Calculated properties

Compound & Symmetry & System & measured & Method & Remark & Result \\
\hline
Ni4As3Bi & Pmm2 & - & - & MACE-MPA-0 (machine-learned potential) & - & shear modulus (Hill average) 39.07 GPa; Young's modulus (Hill average) 105.5 GPa; Poisson's ratio (Hill average) 0.351; longitudinal speed of sound in a polycrystal 4.398 km/s; transverse speed of sound in a polycrystal 2.109 km/s; elastic Debye temperature 281.4 K \\
ZrHfPb$_2$O$_6$ & P4/mmm & - & - & PBEsol & - & volume 14.1 Å³ per atom \\
ZnMgSiGeO$_6$ & R3 & +1.5% biaxial strain in the (0001) plane & - & PET-OMat-S+D3(BJ) (machine-learned potential) & - & volume 9.7 Å³ per atom \\
AlCo$_2$Mo & Fm-3m & - & - & PET-OMat-S (machine-learned potential) & - & shear modulus (Hill average) 43.61 GPa; Young's modulus (Hill average) 121.0 GPa; elastic constant C11 190.0 GPa; elastic constant C12 173.4 GPa; elastic constant C44 108.9 GPa; Poisson's ratio (Hill average) 0.387 \\
CoFeB$_2$ & Amm2 & +2% uniaxial strain along [100] & - & PBE & - & net moment 0.17 μB per atom \\
LuTaO$_4$ (lutetium tantalate) & Cmmm & - & - & PBE & - & energy of formation -3.22 eV per atom \\
GeSi$_2$ & C2/m & +1.5% uniaxial strain along [100] & - & PBE & - & longest distance from Si to its first shell of neighbours 2.450 Å; mean transverse strain -0.313 % \\
GaN (gallium nitride) & - & - & band gap = 3.42 eV (wurtzite, 300 K) & GW (G₀W₀@LDA) & - & computed smallest direct gap 2.936 eV \\
InB$_2$Sb$_3$ & Fmm2 & - & - & rev-vdW-DF2 & doubtful & density of states within about 0.2 eV of the Fermi level 0.374 states/eV per atom \\
PbSiCSn & P3m1 & - & - & MS2 & doubtful: it includes the strain energy of another functional's geometry & energy of formation 0.70 eV per atom \\
Cd$_2$SeTe & F-43m & - & - & HSE06@PBE & - & computed band gap 0.94 eV \\
TiSiO4 & Cmmm & +1.5% biaxial strain in the (001) plane & - & rigid-ion Morse (force field) & - & energy relative to the unstrained cell 5.483 meV/atom; mean in-plane stress, positive in tension 6.007 GPa \\
Hf2PtNiSi4 & Pm & - & - & SevenNet-l3i5 (machine-learned potential) & without LO-TO splitting & top optical phonon 388 cm⁻¹ \\
AuCsSe & Cmcm & - & - & TPSS & - & computed band gap 1.86 eV \\
Ni$_2$CoGeSi$_2$ & Pm & - & - & SCAN & doubtful: it includes the strain energy of another functional's geometry & energy of formation -0.35 eV per atom \\
Al$_9$NbW$_2$ & P-1 & - & - & MACE-MPA-0 (machine-learned potential) & doubtful & energy of formation -0.28 eV per atom \\
Cd$_3$MgSe$_4$ & Amm2 & +1.5% uniaxial strain along [100] & - & revPBE & - & hole mass (harmonic mean over directions) 0.282 m_e; energy relative to the unstrained cell 0.857 meV/atom; uniaxial stress, positive in tension 0.622 GPa \\
GeCrTe3 & - & sheet, +1% biaxial strain in its plane & - & r2SCAN & - & electron affinity 4.55 eV \\
rock-salt silver chloride & - & +2.4% biaxial strain in the (111) plane, other dimensions held & unstrained AgCl (Fm-3m): smallest direct gap = 5.15 eV & GW (G₀W₀@PBE) & - & computed smallest direct gap 4.588 eV \\
Mo$_4$SSe$_7$ & Pm & - & - & rVV10 & - & hole mass (harmonic mean over directions) 0.965 m_e \\
ZnEu$_2$O$_3$ & C2/c & - & - & PBE+U & - & largest spin moment on one atom 6.730 μB \\
Al$_3$In$_3$N$_4$P$_2$ & P3m1 & - & - & PBE+D3(BJ) & - & volume 15.3 Å³ per atom \\
GaInSc$_2$O$_6$ & R32 & R32 order with 0% unlike pairs & - & SevenNet-0 (machine-learned potential) & - & energy of formation -2.62 eV per atom \\
In4Al2As5Sb & Cm & +2% biaxial strain in the (100) plane & - & r2SCAN & - & lattice constant a 14.04 Å; lattice constant b 4.362 Å; lattice constant c 12.34 Å; density 4.938 g/cm³; mean distance to the nearest neighbour 2.555 Å; shortest distance from As to its first shell of neighbours 2.450 Å \\